Fe2Co3Pd2 [C2/m, monoclinic]; PBEsol+DMFT; largest long-lived d-shell local moment in the paramagnetic state 2.291 μB; max. d-shell μ_inst 2.634 μB
Pb4Fe3O8Cl [P4/mmm, tetragonal]; PBEsol+DMFT; largest long-lived d-shell local moment in the paramagnetic state 4.681 μB; max. d-shell μ_inst 4.711 μB
NbIrCuAl [F-43m, cubic]; PBEsol+DMFT; largest long-lived d-shell local moment in the paramagnetic state 0.064 μB; max. d-shell μ_inst 1.707 μB; quasiparticle mass renormalisation 1.068
MnCoFe2Ni2 [P2/m, monoclinic]; PBEsol+DMFT; largest long-lived d-shell local moment in the paramagnetic state 2.038 μB; max. d-shell μ_inst 2.736 μB
half-Heusler TiPtGe [F-43m], +1.2% biaxial strain in the (110) plane; PBEsol+DMFT; largest long-lived d-shell local moment in the paramagnetic state 0.054 μB; max. d-shell μ_inst 1.573 μB
FeNi6Ge [P4/mmm], +0.8% uniaxial strain along [001]; PBEsol+DMFT; largest long-lived d-shell local moment in the paramagnetic state 2.575 μB; max. d-shell μ_inst 2.788 μB
Mn2TiS4 [Cm, monoclinic], biaxially strained by -0.8% in the (001) plane; PBEsol+DMFT; largest long-lived d-shell local moment in the paramagnetic state 4.333 μB; max. d-shell μ_inst 4.397 μB
MnFe3Ni12 [P4/mmm, tetragonal]; PBEsol+DMFT; largest long-lived d-shell local moment in the paramagnetic state 3.433 μB; max. d-shell μ_inst 3.616 μB
Zr6TiV3Ag2 [I4mm, tetragonal]; PBEsol+DMFT; largest long-lived d-shell local moment in the paramagnetic state 1.203 μB; max. d-shell μ_inst 2.225 μB; quasiparticle mass renormalisation 1.666
VHfTaS6 [R-3, rhombohedral], R-3 site ordering, fraction of unlike pairs = 0%; PBEsol+DMFT; largest long-lived d-shell local moment in the paramagnetic state 1.506 μB; max. d-shell μ_inst 2.188 μB; quasiparticle mass renormalisation 2.483
L21 FeCo2Ga, at 6 GPa; PBEsol+DMFT; largest long-lived d-shell local moment in the paramagnetic state 2.568 μB; max. d-shell μ_inst 2.776 μB
Co3Pb [Cmcm, orthorhombic]; PBEsol+DMFT; largest long-lived d-shell local moment in the paramagnetic state 0.949 μB; max. d-shell μ_inst 1.639 μB; quasiparticle mass renormalisation 2.329
Sc4PtPd2Zn [R-3m, rhombohedral]; PBEsol+DMFT; largest long-lived d-shell local moment in the paramagnetic state 0.024 μB; max. d-shell μ_inst 0.742 μB; quasiparticle mass renormalisation 1.004
Fe4Ni5 [I4/m], at 5 GPa; PBEsol+DMFT; largest long-lived d-shell local moment in the paramagnetic state 1.848 μB; max. d-shell μ_inst 2.378 μB
NiWSb2 [P63/mmc, hexagonal]; PBEsol+DMFT; largest long-lived d-shell local moment in the paramagnetic state 0.033 μB; max. d-shell μ_inst 0.947 μB; quasiparticle mass renormalisation 1.085
TiC [P-6m2, hexagonal]; PBEsol+DMFT; largest long-lived d-shell local moment in the paramagnetic state 0.000 μB; max. d-shell μ_inst 1.509 μB; quasiparticle mass renormalisation 1.054
DyFe3B2 [P6/mmm]; PBEsol+DMFT; largest long-lived d-shell local moment in the paramagnetic state 0.580 μB; max. d-shell μ_inst 1.790 μB; quasiparticle mass renormalisation 1.763
CaCoF5 [C2/m, monoclinic], biaxially strained by -1% in the (001) plane; PBEsol+DMFT; largest long-lived d-shell local moment in the paramagnetic state 3.799 μB; max. d-shell μ_inst 3.822 μB
Mn3Cu [Pmmn], -1.5% uniaxial strain along [001]; PBEsol+DMFT; largest long-lived d-shell local moment in the paramagnetic state 1.000 μB; max. d-shell μ_inst 2.302 μB; quasiparticle mass renormalisation 2.087
wolframite-type NiMoO4 [P2/c]; PBEsol+DMFT; largest long-lived d-shell local moment in the paramagnetic state 1.838 μB; max. d-shell μ_inst 1.888 μB
HfTa2CrC4 [C2/m, monoclinic]; PBEsol+DMFT; largest long-lived d-shell local moment in the paramagnetic state 1.938 μB; max. d-shell μ_inst 2.555 μB
Mn3Pt [P-4m2], +4.5% biaxial strain in the (100) plane, other dimensions held; PBEsol+DMFT; largest long-lived d-shell local moment in the paramagnetic state 3.506 μB; max. d-shell μ_inst 3.679 μB
NaBaCoH6 [F-43m]; PBEsol+DMFT; largest long-lived d-shell local moment in the paramagnetic state 0.048 μB; max. d-shell μ_inst 1.187 μB
BeMnTe2 [I-42d, tetragonal]; PBEsol+DMFT; largest long-lived d-shell local moment in the paramagnetic state 4.808 μB; max. d-shell μ_inst 4.829 μB
1T-NbSe2 [P-3m1, trigonal], uniaxial [1-100] strain of -1.2%; PBEsol+DMFT; largest long-lived d-shell local moment in the paramagnetic state 0.161 μB; max. d-shell μ_inst 1.707 μB; quasiparticle mass renormalisation 1.121
Mn2C [I4/mcm]; PBEsol+DMFT; largest long-lived d-shell local moment in the paramagnetic state 1.090 μB; max. d-shell μ_inst 2.287 μB; quasiparticle mass renormalisation 2.397
C40 CrSi2; PBEsol+DMFT; largest long-lived d-shell local moment in the paramagnetic state 0.000 μB; max. d-shell μ_inst 1.800 μB
TiMnPdCd [Pmmm], -1.5% biaxial strain in the (010) plane; PBEsol+DMFT; largest long-lived d-shell local moment in the paramagnetic state 1.908 μB; max. d-shell μ_inst 2.668 μB; quasiparticle mass renormalisation 3.121
Mn4N [Pm-3m]; PBEsol+DMFT; largest long-lived d-shell local moment in the paramagnetic state 3.010 μB; max. d-shell μ_inst 3.364 μB
Cu2GaVS4 [I-4, tetragonal]; PBEsol+DMFT; largest long-lived d-shell local moment in the paramagnetic state 2.068 μB; max. d-shell μ_inst 2.378 μB
Ba3Fe2GeO9 [P-3m1, trigonal], lattice parameters set to Ba3Fe2SnO9 values; PBEsol+DMFT; largest long-lived d-shell local moment in the paramagnetic state 3.961 μB; max. d-shell μ_inst 4.099 μB
CuClI [P1, triclinic], P1 site ordering, fraction of unlike pairs = 62%; PBEsol+DMFT; largest long-lived d-shell local moment in the paramagnetic state 0.010 μB; max. d-shell μ_inst 0.313 μB; quasiparticle mass renormalisation 1.002